DFT results

When amorphous Se0.65Sb0.35 is calculated with r2SCAN+rVV10, the average Born effective charge of Sb is 3.05 e and the average Born effective charge of Se is -1.65 e. We ran r2SCAN+rVV10 on amorphous Se0.66Sb0.34 and found that its average Born effective charge of Sb is 3.06 e and its average Born effective charge of Se is -1.58 e. When amorphous Sb33Se67 is calculated with r2SCAN+rVV10, the average Born effective charge of Sb is 2.99 e and the average Born effective charge of Se is -1.48 e.